When GaMoO4F (P4/nmm) is calculated with r²SCAN (remark: doubtful: it includes the strain energy of another functional's geometry), the energy of formation is -2.25 eV per atom.
We ran r²SCAN+rVV10 on RbCl2F (P4/mmm) and found that its energy of formation is -1.60 eV per atom.
When LaAuAgGe2 (I-4m2) is calculated with MS0 (remark: doubtful: it includes the strain energy of another functional's geometry), the energy of formation is -0.67 eV per atom.
We ran r²SCAN+SOC on NbW2Mo (F-43m) and found that its energy of formation is -0.07 eV per atom.
When HfRe2 (P63/mmc) is calculated with PET-MAD-S 1.6 (machine-learned potential), the energy of formation is -0.45 eV per atom.
We ran r²SCAN on LaY5SbAs5 (P1) and found that its energy of formation is -1.75 eV per atom.
When LaAuCu2 (R3m) is calculated with PBEsol, the energy of formation is -0.32 eV per atom.
We ran MACE-MPA-0 (machine-learned potential) on Cs2KRbHg2Te2 (P4222) and found that its energy of formation is -0.77 eV per atom.